First-principles data

Formula; Symmetry; Functional; Absorption of a small sphere in water (400 to 700 nm) [μm²/μm³]; Absorption of a small sphere in water (700 to 1350 nm) [μm²/μm³]
Y2InS; R3m; r2SCAN+rVV10; 23; 7.1
Mg₂Ag₅Au₅; No. 12; DFT (r2SCAN); 32; 1.3
BiGe₂Te₄; No. 63; r2SCAN+rVV10; 11; 2.7
Mg2HfFeRh4; P4/mmm; DFT (r2SCAN); 13; 4.4
BaTiTe₃; No. 20; r2SCAN+rVV10; 14; 5.0
CaYPd₆; No. 187; DFT (r2SCAN); 13; 7.6
Sr₂MgRh₃Zn₄; No. 115; DFT (r2SCAN); 20; 5.7
Y₂Ni₃Si; No. 194; DFT (r2SCAN); 14; 4.8
bcc Fe; No. 229; DFT (r2SCAN); 15; 7.2
LaYPt2Ga2; P-3m1; DFT (r2SCAN); 23; 6.5
YAlB₄; No. 55; DFT (r2SCAN); 16; 6.5
AuInSn₂; No. 63; DFT (r2SCAN); 7.4; 2.0
Ni₂TaIn; No. 123; DFT (r2SCAN); 9.7; 6.4
Ba₂CuGa; No. 11; DFT (r2SCAN); 22; 6.4
Ca₂NbNi₃As₄; No. 115; DFT (r2SCAN); 17; 7.4
BiRe2O6; C2/c; DFT (r2SCAN); 14; 12